Calculated properties

parallel bilayer InSe sliding from the AbbA BccB to the AbbA CaaC configuration, under a vertical pressure of 0.5 GPa, sites lettered from the bottom, anions in capitals; DFT (LDA) (remark: the same calculation in r2SCAN+rVV10 missed its lab check); width of a shear domain wall (Frenkel-Kontorova model) 2.86 nm
bare Mo(110), ordered monolayer of the thiol C12H10S (R-SH → RS* + ½ H2, R = biphenyl-4-yl); r2SCAN+rVV10 on rev-vdW-DF2 geometries (remark: not checked against measurements; a small difference, which magnifies errors); reaction energy per added molecule (on going from 3.58 to 4.09 per nm², negative if favourable) -2.7 eV; reaction energy per added molecule (on going from 4.09 to 4.77 per nm², negative if favourable) -3.8 eV
surface-bound SiH3Br on silicon-terminated Mo5Si3(110); r2SCAN+rVV10//rev-vdW-DF2 (remark: the same calculation in rev-vdW-DF2 missed its lab check on binding energies); harmonic free energy of adsorption at 10 Pa (200 °C) -0.25 eV; harmonic free energy of adsorption at 10 Pa (300 °C) 0.00 eV; harmonic free energy of adsorption at 10 Pa (400 °C) 0.25 eV
clean surface of Al2O3 in the amorphous phase, surface Al atom (bonded to 4 O, and to Cl of the adsorbate; 1.0 Å below the adsorbate-free surface's top heavy atom) beside reacted HfCl4 (split into Cl3Hf (on Al and O) and Cl (on Al)), coverage 0.90 per nm²; r2SCAN ΔSCF on r2SCAN+rVV10 geometries (remark: its lab check passed, but had no case like this; one small patch, and a learned potential made the glass; other products may be lower); core-level Al 2p3/2 binding-energy shift (relative to the substrate's own line) 0.35 eV; initial-state part of the Al 2p3/2 shift (relative to the substrate's own line) 0.42 eV; final-state (screening) part of the Al 2p3/2 shift (relative to the substrate's own line) -0.07 eV
reaction H3PO4 + Ge(OH)3(NHGeH3) → P(O)(OH)2(OGe(OH)3) + GeH3(NH2) in aqueous solution, undissociated molecules at 1 mol/L in pure water, no explicit solvent; LC-ωPBE-D3(BJ)/SMD//B3LYP-D4 (remark: checked against only a few measurements); Gibbs energy of reaction at 25 °C -5.6 kJ/mol
amorphous Si3N4 with 4.3 NH2 and 4.3 NH per nm², reaction N-H* + MoO2Cl2 → N-MoO2Cl* + HCl at a full inhibitor layer of benzoic acid (bound by PhCOOH + NH2* → C7H5O2* + NH3; 4.3 per nm²), less one molecule per cell,, 1.16 nm² cell; rev-vdW-DF2//r2SCAN+rVV10 (remark: not checked against measurements; an unconfirmed saddle; its edge-sharing tetrahedra may be unusually reactive; one patch of a glass that a learned potential made; the slab has a lower form); transition-state energy (relative to the separated reactants) 0.67 eV; activation barrier (from the adsorbed state) 1.19 eV
aqueous reaction in which the HO2⁻ anion oxidizes the germanium–silicon bond of the SiGe model cluster Ge(SiH3)(OH)2-SiH3, no further explicit waters, etchant at 1 mol/L, multistep oxidation; PBE0-D3(BJ)/SMD//B3LYP-D4 (remark: this method missed its lab check; the change with temperature is unreliable; with so few waters the separated reactants lie too high, so the etchant seems too reactive; ωB97M-V's barriers for Ge and SiGe are far above those from measured etch rates); log10 of the Eyring rate per bond in s⁻¹ (80 °C, 1 mol/L of etchant) 7.9
α-cristobalite SiO2(101) surface with 4.9 single silanol groups per nm², gain peak (mostly the bend of OH bonded to Mo) in the infrared difference spectrum (after less before, reacting groups only, field normal to the surface, 20 cm-1 line width) of the step O-MoCl4* + H2O → O-MoCl3(OH)* + HCl (earlier: MoCl5 binds at O-H and loses Cl as HCl), 1.6 nm² cell; r2SCAN+rVV10 (remark: such values missed their lab check in r2SCAN+rVV10; the product may have lower forms); harmonic wavenumber 1178 cm-1